Simulation summary

With HSE06 hybrid DFT, we obtain for a $\mathrm{Cu_{i}}$ center in monoclinic HfO$_2$ (total magnetization (μB): 1 for q = 0, 0 for q = -1) (remark: one charge is never the lowest (negative U); such energies were too low in their lab check) an E$_{em}$ for electron capture at q = 0 (vertical, if radiative) of 0.05 eV and an E$_{opt}$ (vertical), electron photoionization to the conduction band from charge -1 of 2.00 eV.